First-principles data

InGaAlP3 in Cm
functional: MACE-MPA-0 (machine-learned potential)
V/N: 22.7 Å^3/atom

Co2NiCu in P-6m2
functional: MACE-MPA-0 (machine-learned potential)
V/N: 11.2 Å^3/atom